Computed values

isolated Cu adatom on Pt(111) covered with 0.25 ML of S by r²SCAN+rVV10 (remark: the program warned about an electronic state; the added element's arrangement is assumed) => shortest interatomic distance to Pt at the top of the lowest hopping barrier 2.43 angstrom, saddle-point height over the outermost atom of the clean surface, lowest-energy hopping path 0.39 angstrom, Bader charge at the saddle point of the lowest-barrier hop 0.44 e, unsigned Hirshfeld spin moment of the adatom in the transition state for the easiest hop 0.00 Bohr magnetons